| Crystal | Symmetry | System | Theory | Remark | Result |
|---|---|---|---|---|---|
| the reaction Ir(MeCp)(chd)* → Ir(chd)* + (MeCp)* on Ir(211) precovered with 7.7 CO per nm² | - | 1.82 nm² cell, chd: 1,3-cyclohexadiene | harmonic transition-state theory on rev-vdW-DF2 | this method missed its lab check on clean surfaces' barriers; an adsorbate's ring lies on the surface, and has nearly left its metal; may be too fast, as any rise to the separated fragments isn't counted | log10 of the forward rate constant in s⁻¹ (200 °C) 11.7; log10 of the forward rate constant in s⁻¹ (300 °C) 12.0; log10 of the forward rate constant in s⁻¹ (400 °C) 12.2 |
| argutite (GeO₂) | - | vacancy–chlorine complex (v_O–Cl_O), ground-state configuration along the migration path | DFT-PBEsol | not checked against measurements | lowest principal value of the elastic dipole (positive if it expands the crystal) (charge +1, Fermi level at the valence band top) -2.3 eV; middle principal value of the elastic dipole (positive if it expands the crystal) (charge +1, Fermi level at the valence band top) 12.0 eV; highest principal value of the elastic dipole (positive if it expands the crystal) (charge +1, Fermi level at the valence band top) 18.5 eV |
| In-Zn-O in the amorphous phase (In:Zn at. ratio 1:3) | - | O atom (neighbours Zn at 1.92 Å (which has 4 O), Zn at 1.98 Å (4 O), Zn at 2.04 Å (4 O), Zn at 2.14 Å (4 O); 2.38 Å from the defect) at an O vacancy holding two H (charge 0; as two H on metals; the missing O was bonded to 4 Zn; nearest metals Zn at 1.7 Å, Zn at 2.0 Å, Zn at 2.5 Å, Zn at 3.1 Å and Zn at 3.4 Å) | HSE06 on r2SCAN geometries | such values missed their lab check; a learned potential made the glass; includes a lasting rearrangement of the glass; the sign means little, as η is near 1 | quadrupole coupling C_Q of ¹⁷O -2.85 MHz; field-gradient asymmetry η 0.98 |
| Sb-doped GaAs (F-43m, 6.25% of As sites substituted, 1.4×10²¹ cm⁻³) | - | without spin-orbit coupling, periodic arrangement of neutral dopant atoms, undoped bulk r2SCAN cell dimensions | DFT (r2SCAN) | not checked against measurements | dopant scattering potential for electrons (rms matrix element times cell volume, between states 1.11 Å⁻¹ apart and 0.41 eV from the band edge) 45 eV Å³ |
| Ge(111), with one H on each top Ge atom | - | etch step (*Ge)3GeBr + Br(g) → (*Ge)2GeBr2 + *Ge• (Br• breaking the Ge-Ge back bond), 1.25 nm² cell | RPBE//r2SCAN+rVV10 | not checked against measurements; its electronic state is in doubt; without the halogen atom's spin-orbit coupling | reaction energy (from the separated reactants to the product) -0.20 eV |
| reaction Ni(acac)2* → Ni(acac)* + acac* on Al/Ni-terminated NiAl(110) precovered with 7.3 CH3 per nm² | - | 1.64 nm² cell, acac: acetylacetonate | rev-vdW-DF2 | the layer rearranges into a higher form than its reference, and a lower one may exist; getting through the layer probably has a higher barrier; DFT didn't follow the whole path | Ni-O distance in the transition state (breaking bond) 2.07 Å; magnitude of the transition state's imaginary frequency (rigid slab) 64 cm-1; net Bader charge on the adsorbate in the transition state -1.19 e; zero-point correction to the forward barrier -0.08 eV |
| cubic Y₂O₃ | - | calcium–calcium complex (Ca_Y–Ca_Y), charge -1, spin 1/2, on the Y site with 6 O at a mean 2.28 Å and the Y site with 6 O at a mean 2.28 Å, about C1 symmetry, nucleus: O with 3 Y at 2.24 to 2.27 Å and 1 Ca at 2.38 Å, 2.98 Å from the atom with the most spin | hybrid DFT (HSE06) | this charge is never the stable one | net p spin on the atom (in its PAW sphere) 0.033 electrons |
| rhombohedral LaAlO₃ | - | lithium substitutional on aluminum | r2SCAN with HSE06 band edges + a polaron self-interaction correction | a charge may not be stable | zero phonon line (electron capture at charge -1) 4.43 eV; relaxation energy (electron capture at charge -1) 1.16 eV; mean phonon energy (electron capture at charge -1) 58 meV; lower bound on the Huang Rhys factor (electron capture at charge -1) 19.8; classical barrier to nonradiative capture (electron capture at charge -1) 2.32 eV; emission width at 300 K (electron capture at charge -1) 0.68 eV |
| RhCl₃ + GeH₃ → RhCl₂ + GeH₃Cl TS (abstraction, gas phase) | - | doublet path, step 1 of 2 | ωB97X-D3(BJ) | - | Rh-Cl distance (bond that the reaction breaks) 2.26 Å; Rh-Cl Mayer bond order (bond that the reaction breaks) 0.79; Ge-Cl distance (bond that the reaction forms) 2.38 Å; Ge-Cl Mayer bond order (bond that the reaction forms) 0.54 |
| hexagonal GaN | - | scandium–boron complex (Sc_Ga–B_Ga), lowest-energy structure taken separately for each charge | hybrid DFT (HSE06) | not checked against measurements | change in formation energy at a hydrostatic volume change of -1.5% (charge 0) -151 meV; change in formation energy at a hydrostatic volume change of +1.5% (charge 0) 144 meV; change in formation energy at -2% biaxial strain in the (001) plane (charge 0) -300 meV; change in formation energy at +2% biaxial strain in the (001) plane (charge 0) 214 meV; change in formation energy at -1% strain under uniaxial stress along [100] in the most favourable orientation (charge 0) -56 meV; change in formation energy at +1% strain under uniaxial stress along [100] in the most favourable orientation (charge 0) 36 meV |
| amorphous mixed oxide of indium, gallium and zinc in the atomic proportions 5:1:3 | - | O atom (bonded to 4 In and 1 Zn at 2.14 to 2.51 Å), pristine, quenched model 6 | LAK on r2SCAN geometries | such values missed their lab check; a learned potential made the glass | quadrupole coupling C_Q of ¹⁷O 3.04 MHz |
| Re-doped Cu Σ5 (310)[001] symmetric tilt grain boundary (fcc) | - | Cu substitutional site, 1.6 Å off the boundary plane, 1 solute/0.81 nm² | DFT (r2SCAN) | this method missed its lab check | segregation energy from a substitutional site in bulk Cu (negative if bound) -0.09 eV |
| NH₂/NH-terminated β-Si₃N₄(0001) (6.0 NH₂ nm⁻², 6.0 NH nm⁻²) | - | band of the symmetric N-H stretch of weakly hydrogen-bonded NH2 bonded to Hf and Si (the lower in wavenumber of 2 such; one mode per cell) at the reacting site before the step N-HfCl(NH2)2* + NH3 → N-Hf(NH2)3* + HCl (earlier: HfCl4 binds at N-H and loses Cl as HCl, then NH3 replaces the grafted group's Cl with NH2, releasing HCl (twice)), supercell cross-section 1.5 nm² | r2SCAN+rVV10 | - | mean length of the stretching bonds 1.020 Å; Cartesian force constant between the bond's two atoms (along the bond) 38.5 eV/Å²; hydrogen-bond length from H to Cl 2.34 Å |
| a Ge dangling bond (backed by two Ge and one O) near the interface of HfO2 on Ge(001) | - | 0.4 Å into the Ge from interface 2, the lower (001) face of Ge against HfO2, total charge -1, reaction: Ge-H + H in a bond of the channel → bare Ge + H2 | hybrid DFT (HSE06) | one path at one site in one model; the bonds that change differ from those named; may include a change elsewhere in the stack; the products have a lower arrangement; not checked against measurements | reverse barrier 1.39 eV |
| reaction MoCp(CO)2(NO)* → MoCp(CO)(NO)* + CO* on Mo(110) precovered with 9.1 CO per nm² | - | cell cross-section 1.75 nm^2 | RPBE//rev-vdW-DF2 | the barrier may be too high, as the path starts above the reactants' lowest state | energy of the transition state less that on the clean surface, both relative to the gas 3.22 eV |
| monoclinic HfO₂ | - | scandium–carbon complex (Sc_Hf–C_O), defect charge +1, O site with CN = 3, C1 point symmetry | DFT (r2SCAN) | the ground state's spin is unsure | bond length C-O (at the defect) 1.321 Å; net spin moment 2 μB |
| amorphous In-Ga-Zn oxide (In:Ga:Zn = 2:1:3) | - | O atom (neighbours Zn at 1.85 Å (which has 3 O), Zn at 1.93 Å (4 O), In at 2.07 Å (5 O); 3.37 Å from the defect) at an O vacancy (charge +2; the missing O was bonded to 1 Ga and 3 Zn; nearest metals Zn at 2.3 Å, Zn at 2.4 Å, Zn at 2.6 Å, Ga at 3.0 Å and Zn at 3.4 Å) | LAK ΔSCF on r2SCAN geometries | not checked against measurements; a learned potential made the glass; without the cell's charged background, about 0.2 eV higher per unit of positive charge | core-level O 1s binding-energy shift (relative to its element's mean in the defect-free film) 0.36 eV |
| substitutional N on an O site near the amorphous Al₂O₃/amorphous InGa₃Zn₂O₈ interface | - | at a depth of 6.3 Å in amorphous InGa₃Zn₂O₈ from interface 1, with 1 Ga, 2 In and 1 Zn nearest neighbors | DFT (r2SCAN) | one site in one model; a metastable level in HSE06; the glass itself may hold the carrier; includes a wider rearrangement of the stack; not converged with the cell's size; its depth differs with its charge; the same calculation in HSE06 missed its lab check | transition level above valence band of amorphous InGa3Zn2O8 (+2/+1) 1.21 eV |
| diamond cubic Si | Fd-3m | B on Si's site next to Ga on Si's site, net spin 1 μB at charge -1 and 0 μB at charge -2 | HISS | the pair isn't bound at some charges; such values missed their lab check | emission width at 0 K (electron capture at charge -1) 0.24 eV; emission width at 0 K (hole capture at charge -2) 0.15 eV |
| homogeneous gas reaction in which HfCl₄ and SiF₄ swap ligands to yield HfCl₃F and SiClF₃ | - | - | PBE0-D3(BJ)//ωB97X-D3(BJ) | not checked against measurements | reaction enthalpy at 298 K 31.7 kJ/mol |
| intermediate state in Si-O bond cleavage by F⁻(aq) in SiO₂ modeled as the cluster Si(OSiH₃)(OH)₂-OSiH₃ | - | no further explicit waters, etchant at 1 mol/L, associative path; at this point: adduct | B3LYP-D4/C-PCM | - | Si-O distance (bond to the leaving group) 1.684 Å; Si-F distance (new bond) 1.733 Å; angle between the new bond and the bond to the leaving group 90 degrees |
| SiH₂N(CH₃)₂–H bond-breaking step SiH₃N(CH₃)₂* → SiH₂N(CH₃)₂* + H* on Ni-terminated δ-Ni₂Si(100) (b < a < c) with 13.4 Si nm⁻² preadsorbed | - | cell cross-section 1.05 nm^2 | rev-vdW-DF2 | the surface itself rearranges | Si-H distance in the transition state (breaking bond) 1.65 Å; magnitude of the transition state's imaginary frequency (rigid slab) 357 cm-1; net Bader charge on the adsorbate in the transition state -0.33 e; zero-point correction to the forward barrier -0.09 eV |
| Al(CH3CH(CH2)CH3)3 adsorbed on Al-terminated θ-CuAl2(001) precovered with 7.1 Cl per nm² | - | cell cross-section 1.83 nm^2 | r2SCAN+rVV10//rev-vdW-DF2 | the same calculation in rev-vdW-DF2 missed its lab check on clean surfaces; the surface itself rearranges; it may split as it lands; an adsorbed state may be short-lived; it binds differently on the clean surface | change in adsorption energy from the clean surface (positive if weaker) 0.41 eV |
| wurtzite BeO | P63mc | interstitial H, charge -1 | PBEsol (partly with r2SCAN force constants) + T-matrix | not checked against measurements; the defect's scattering is probably a little low; a charged defect's resonance can depend on the cell's size | lowest resonant phonon-scattering frequency (sharp or broad, from the scattering phase shifts) 10 THz |
| near-interfacial V_O defect with one H atom added, a-HfO₂ on a-SiO₂ | - | in the amorphous SiO₂, 1.5 Å away from interface 1 | DFT (r2SCAN) | one site in one model; the defect moves or rebonds away from this site; includes a wider rearrangement of the stack; the same calculation in HSE06 missed its lab check | transition level above valence band of amorphous HfO2 (+1/-1) 3.29 eV |
| α-quartz SiO₂ | - | lithium–nitrogen complex (Liᵢ–N_O), N↑ − N↓ equivalent to 1 μB at q = -1 and 0 μB at q = -2, higher-lying local minimum at q = -1 | DFT (r2SCAN) | one charge is never the lowest (negative U); the pair isn't bound at some charges; one vibration describes it poorly; from an extrapolated curve; such barriers missed their lab check, and real ones can be far lower | Marcus capture barrier (electron capture at charge -1) 0.54 eV; Marcus capture barrier (hole capture at charge -2) 0.65 eV |
| Ni_i in amorphous Al₂SiO₅ | - | mean of per-cell minimum-energy sites | r2SCAN+rVV10 on r2SCAN geometries | not checked against measurements; a learned potential made the glass | transition level above valence band (+2/+1) 1.97 eV; transition level above valence band (+1/0) 3.14 eV; transition level above valence band (0/-1) 3.48 eV |
| gas-phase dissociative electron attachment e⁻ + V(NMe2)2 → V(NMe2)⁻ + NMe2 | - | - | CCSD(T)//ωB97X-D3(BJ) | not checked against measurements | thermochemical threshold energy at 0 K 2.77 eV |
| 3C-SiC | F-43m | C on Si's site next to C on Si's site, 3C polytype, charge +1, Cs symmetry, local vibrational mode: the 2nd highest of 5 | DFT (r2SCAN) | may lie within the host's longitudinal optical band | share of the mode's kinetic energy (on the defect's C with the shorter distance to its nearest C) 0.50; share of the mode's kinetic energy (on a C 1.54 Å from the defect's C, the highest in share of 3 such) 0.12; share of the mode's kinetic energy (on a C 1.54 Å from the defect's C, the 2nd highest in share of 3 such) 0.12; share of the mode's kinetic energy (on a C 1.54 Å from the defect's C, the 3rd highest in share of 3 such) 0.08; angle of the motion from a ⟨110⟩ direction (for the defect's C with the shorter distance to its nearest C) 2 degrees |
| adlayer of CHC on aluminum-terminated ZrAl₃(110) with the D0₂₃ structure | - | cell cross-section 1.47 nm^2 | optB88-vdW//rev-vdW-DF2 | not checked against measurements; the surface itself rearranges | mean formation energy per adsorbate (5.4 per nm², against CH4(g) and H2(g)) 2.85 eV; mean formation energy per adsorbate (6.8 per nm², against CH4(g) and H2(g)) 2.96 eV; mean formation energy per adsorbate (8.2 per nm², against CH4(g) and H2(g)) 3.10 eV; mean formation energy per adsorbate (11.6 per nm², against CH4(g) and H2(g)) 3.30 eV |
| rearranged form of amorphous Al2O3 with F | - | one impact of a neutral 25 eV H atom, incident along the normal, aimed at a point 0.1 Å from the highest Al atom, on a line that passes 0.84 Å from F 1.3 Å above the top and 0.10 Å from Al at the top, slab at 0 K, depths below the host's highest atom, negative above it | r2SCAN molecular dynamics | one trajectory, not a mean; a learned potential made the glass | depth of the projectile (at 0.1 fs) -4.03 Å; depth of the projectile (at 1 fs) -3.40 Å; depth of the projectile (at 2 fs) -2.77 Å; depth of the projectile (at 2.9 fs) -2.15 Å; depth of the projectile (at 3.8 fs) -1.53 Å; depth of the projectile (at 4.9 fs) -0.87 Å |
| wurtzite ZnO | P6₃mc | sulfur substitutional on oxygen, spin-polarized, total moment 0 μB at charge state +2 and 1 μB at charge state +1 | HISS | one charge is never the lowest (negative U); one vibration describes it poorly; from an extrapolated curve; such barriers missed their lab check, and real ones can be far lower | classical capture barrier from the configuration-coordinate curves (electron capture at charge +2) 0.07 eV; Marcus capture barrier (electron capture at charge +2) 0.00 eV; Marcus capture barrier (hole capture at charge +1) 0.37 eV |